Computed values

| Compound | Symmetry | experiment | Method | G-modulus [GPa] | Tensile modulus [GPa] |
|---|---|---|---|---|---|
| ZrRu3Al2 | Cmmm, #65 | - | DFT (r2SCAN) | 98 | 254 |
| Li2ZnSiTe4 | I-4, #82 | - | r2SCAN+rVV10 | 14 | 36 |
| NbNi6Si | Pm-3m, #221 | - | DFT (PBEsol) | 104 | 272 |
| K5Bi5Te4S6 | P-1, #2 | - | r2SCAN+rVV10 | 21 | 54 |
| NiPd3 | P4/mmm, #123 | - | DFT (r2SCAN) | 70 | 186 |
| Mn8TiSi15O40 | P-1, #2 | - | r2SCAN+U | 81 | 204 |
| Ca3Hf5C5O3 | P4/mmm, #123 | - | DFT (PBEsol) | 137 | 328 |
| Cd17Al2Si6O32 | P-1, #2 | - | DFT (r2SCAN) | 37 | 101 |
| WC-type MoP | - | - | DFT (r2SCAN) | 146 | 363 |
| HfNi4Cu | F-43m, #216 | - | DFT (r2SCAN) | 94 | 245 |
| CsLiPt8Cd2In13 | P4/nmm, #129 | - | r2SCAN+rVV10 | 27 | 73 |
| Ca3Y2Ge5 | Cmcm, #63 | - | DFT (r2SCAN) | 46 | 112 |
| Hf4AsN4Te | P63/mmc, #194 | - | DFT (r2SCAN) | 70 | 182 |
| Ta2O5 | Pnma, #62 | Ta2O5 (phase not stated): shear modulus 58 GPa (effective C44 of textured sputtered film, surface acoustic waves), Young's modulus 117 GPa (solid (dense) thin film) | DFT (r2SCAN) | 44 | 117 |
| Zr3Ti2ZnSb3 | P63/mcm, #193 | - | r2SCAN+rVV10 | 81 | 200 |
| MnRh3IrGa3 | Fd-3m, #227 | - | DFT (r2SCAN) | 96 | 251 |